- In2GaAl3N6 in P31m: LDA E_f -1.02 eV atom⁻¹
- ZrTi5O6 in P-6: PBE E_f -2.58 eV atom⁻¹
- ZrN in P63/mmc: WC (remark: doubtful: it includes the strain energy of another functional's geometry) E_f -2.12 eV atom⁻¹; vs experiment: ZrN (Fm-3m): formation enthalpy -87 kcal/mol (298 K)
- RbCd2Hg2As3 in P-4m2: PBEsol+D3(BJ) (remark: doubtful: it includes the strain energy of another functional's geometry) E_f 0.01 eV atom⁻¹
- CsRbAs2O4 in Pmc21: r2SCAN E_f -1.66 eV atom⁻¹
- BiSb5Te5Se in P3m1: LDA E_f -0.13 eV atom⁻¹
- AuAlAsBr in Cc: PET-OMat-S (machine-learned potential) E_f -0.43 eV atom⁻¹
- GeSi2O6 in C222: PBE (remark: doubtful: it includes the strain energy of another functional's geometry) E_f -2.16 eV atom⁻¹
- CoNiAl2 in I4/mmm: PBE E_f -0.61 eV atom⁻¹
- Y2LaScSi4O14 in C2: r2SCAN (remark: doubtful: it includes the strain energy of another functional's geometry) E_f -3.41 eV atom⁻¹
- Sr2ZrTiO6 in I4/m: PBE (remark: doubtful: it includes the strain energy of another functional's geometry) E_f -3.19 eV atom⁻¹
- Rb2SnBr2I4 in Imm2: SevenNet-0+D3(BJ) (machine-learned potential) E_f -1.32 eV atom⁻¹
- Hg2SSe in P3m1: PBEsol E_f -0.20 eV atom⁻¹
- t-ZrO2: r2SCAN (remark: doubtful: it includes the strain energy of another functional's geometry) E_f -3.77 eV atom⁻¹; vs experiment: ZrO2 (baddeleyite, P21/c): formation enthalpy -258.2 kcal/mol
- MnW3Co2Ni2 in Fmm2: LDA E_f -0.02 eV atom⁻¹
- Ge3N4 in I-43d: WC (remark: doubtful: it includes the strain energy of another functional's geometry) E_f -0.07 eV atom⁻¹; vs experiment: Ge3N4 (phase not stated): formation enthalpy -61.9 kJ/mol (298 K)
- Ta2VC3 in Immm: PBE (remark: doubtful: it includes the strain energy of another functional's geometry) E_f -0.56 eV atom⁻¹
- Mo2V2SeTe7 in P3m1: r2SCAN+rVV10 E_f -0.41 eV atom⁻¹
- Sn5Ge11 in Pm: LDA E_f 0.08 eV atom⁻¹
- half-Heusler HfNiSn: PW91 (remark: doubtful: it includes the strain energy of another functional's geometry) E_f -0.58 eV atom⁻¹
- In2AlGaO6 in R3: PBE (remark: doubtful: it includes the strain energy of another functional's geometry) E_f -1.90 eV atom⁻¹
- Si2CGe in Cm: LDA (remark: doubtful: it includes the strain energy of another functional's geometry) E_f 0.17 eV atom⁻¹
- TaNb3Cr8 in P3m1: MACE-MPA-0 (machine-learned potential) E_f -0.05 eV atom⁻¹
- InGaAlBP4 in Cm: PET-MAD-S 1.6+D3(BJ) (machine-learned potential) E_f -0.32 eV atom⁻¹